When Hf on Zr's site next to interstitial O in monoclinic ZrO2 (P21/c) (charge +1, spin 1/2, about C1 symmetry, nucleus: Zr with 8 O at 2.07 to 2.58 Å, 2.58 Å from the atom with the most spin) is calculated with DFT-HSE06 (remark: this charge is never the stable one; the isotropic part is numerically unsure by about 3 MHz; the isotropic part lacks core polarization), the smallest-magnitude principal value of the ⁹¹Zr hyperfine tensor is 3.13 MHz, the A(⁹¹Zr) principal value (middle in magnitude) is 3.29 MHz and the largest-magnitude principal value of the ⁹¹Zr hyperfine tensor is 3.50 MHz.